Calculated properties

[HSE06 on r²SCAN geometries] amorphous oxide of In and Zn in the atomic ratio 1:2, In atom (bonded to 6 O; 2.62 Å from the defect) at an O vacancy holding two H (charge +2; as one H on metal and a hydroxyl; the missing O was bonded to 1 In and 3 Zn; nearest metals Zn at 1.7 Å, In at 1.9 Å, Zn at 2.2 Å, Zn at 2.7 Å and In at 3.3 Å) (remark: such values missed their lab check, which had only other elements; a learned potential made the glass): ¹¹⁵In C_Q = -120 MHz
[DFT-r2SCAN] amorphous Ga2O3, O atom (bonded to 3 Ga; 3.19 Å from the defect) at interstitial H (charge +1; as a hydroxyl; nearest metals Ga at 2.4 Å, Ga at 2.5 Å, Ga at 2.7 Å, Ga at 3.0 Å and Ga at 3.5 Å) (remark: such values missed their lab check; a learned potential made the glass; includes a lasting rearrangement of the glass): ¹⁷O NMR quadrupolar coupling parameter C_Q = 5.82 MHz, quadrupolar asymmetry = 0.39
[HISS] zircon-type hafnium silicate, Fe at the Hf position (Fe_Hf), μ_tot(q = +1) = 7 μB, μ_tot(q = 0) = 6 μB, q = 0 in a metastable atomic configuration (remark: from an extrapolated curve; such barriers missed their lab check, and real ones can be far lower): classical hole capture barrier at charge 0 from the configuration coordinate diagram = 0.06 eV, non-radiative hole-capture barrier by Marcus theory, starting from charge state 0 = 0.06 eV
[RPBE//rev-vdW-DF2] CoCp2 adsorbed on Co/Si-terminated CoSi(100) precovered with 2.6 N(CH3)2 per nm², periodic surface cell of 1.56 square nanometres (remark: the same calculation in rev-vdW-DF2 missed its lab check on clean surfaces): adsorption energy E_ads (negative = bound) = 0.60 eV, weakening of adsorption relative to the clean surface (positive if weaker) = 0.88 eV
[DFT-HSE06] interstitial nitrogen close to the interface of SiO₂ with the (001) face of silicon (model 2), 1.3 Å on the Si side of interface 1, coordinated by 3 Si at charge +1 and by 3 Si at charge -1 (remark: one site in one model; includes a wider rearrangement of the stack; the defect moves or rebonds away from this site; this method missed its lab check): +1/-1 trap level above the silicon valence band edge = 0.83 eV, Ec − E(+1/-1), Si = 0.30 eV, defect level (+1/-1) above EV of a-SiO₂ = 4.59 eV, EC − Et (+1/-1, a-SiO₂) = 2.88 eV
[harmonic transition-state theory on r²SCAN+rVV10//rev-vdW-DF2] the reaction Rh(hfac)(CO)2* + O* → Rh(CO)2* + CF3C(O)2CHC(CF3)O* on Rh(211) precovered with 5.6 O per nm², 1.78 nm² cell, hfac: hexafluoroacetylacetonate (remark: the same calculation in rev-vdW-DF2 missed its lab check on clean surfaces' barriers; the layer rearranges into a higher form than its reference, and a lower one may exist; the barrier may be too low, as DFT didn't follow the whole path; DFT didn't follow the whole path; the slab's lower magnetic state isn't used; may be too fast, as any rise to the separated fragments isn't counted): log10 of the forward rate constant in s⁻¹ at 200 °C, per site at unit coverages = 0.7, log10 of the forward rate constant in s⁻¹ at 300 °C, per site at unit coverages = 2.7, log10 of the forward rate constant in s⁻¹ at 400 °C, per site at unit coverages = 4.1
[DFT-r2SCAN] InP (F-43m) with Mn on 3.12% of the In sites (6.1×10²⁰ cm⁻³), periodic array of neutral dopants, at the undoped r2SCAN+rVV10 lattice, site symmetry -43m, no spin-orbit coupling (remark: not checked against measurements): spectral weight of the unfolded band at the Fermi surface = 78 %, contribution of manganese orbitals to the band on the Fermi surface (FS) = 9.9 %, replaced-atom character of the undoped band at the Fermi surface = 0.8 %
[DFT (LDA)] wurtzite-phase Al₀.₆₇Sc₀.₃₃N in which arsenic occupies 8.33% of the anion positions, zero stress, single Al₃₂Sc₁₆N₄₄As₄ SQS, monodomain state (remark: the same calculation in r2SCAN+rVV10 missed its lab check): piezoelectric charge constant d33 = 12.9 pm/V, piezoelectric charge constant d31 = -4.9 pm/V, piezoelectric charge constant d15 = -3.3 pm/V, d33,f (clamped film, along c) = 8.02 pm/V